{"compound": "orthorhombic BeHgCdSe3", "space_group": "Imm2", "method": "DFT-PBEsol", "calculated minimum direct band gap [eV]": 0.410}
{"compound": "tetragonal Ni2AuGa", "space_group": "P4/mmm", "method": "DFT-r2SCAN", "average band velocity magnitude at EF [10⁵ m/s]": 2.144}
{"compound": "hexagonal Co3Ni", "space_group": "P-6m2", "method": "MACE-MPA-0 (machine-learned potential)", "volume per atom [Å³/atom]": 11}
{"compound": "LiCd2AlO4", "space_group": "I-42m", "method": "DD-r2SCANH", "calculated minimum direct band gap [eV]": 4.138}
{"compound": "1T-PdSe2", "space_group": "P-3m1", "system": "+1% [0001] uniaxial strain", "method": "DFT (LDA)", "lowest optical-branch frequency at the BZ center (negative for an imaginary mode) [cm⁻¹]": 118.3}
{"compound": "monoclinic Ag4SiGeSeS5", "space_group": "Cm", "method": "DFT-PBEsol", "volume per atom [Å³/atom]": 22}
{"compound": "trigonal InGa5N6", "space_group": "P31m", "method": "r2SCAN+D3(BJ)", "static dielectric constant ε0": 10}
{"compound": "InGaAlSb3", "space_group": "Cc", "method": "MACE-MPA-0 (machine-learned potential)", "bulk modulus [GPa]": 47}
{"compound": "orthorhombic IrAl2", "space_group": "Immm", "method": "r2SCAN-L", "electronic density of states near the Fermi level (within about 0.2 eV) [states/eV per atom]": 0.183, "average band velocity magnitude at EF [10⁵ m/s]": 7.766}
{"compound": "CaPdN", "space_group": "P42/mmc", "method": "DFT-PBEsol", "volume per atom [Å³/atom]": 16}
{"compound": "NaHClBr", "space_group": "Cm", "system": "-0.75% biaxial strain in the (100) plane", "method": "HSE06+BSE", "ground-state direct-exciton binding energy [eV]": 0.986, "photon energy of the first optically allowed exciton resonance [eV]": 4.758, "index of refraction at 589 nm (excitons included)": 1.844}
{"compound": "orthorhombic NbNi2Si2", "space_group": "Fmmm", "method": "DFT-PBEsol", "calculated band gap [eV]": 0.0}